Computed values

When ordered Sc0.8Al0.2N (R-3m, rhombohedral) is calculated with GGA-PBEsol, the average volume per atom is 10.6 Å³/atom.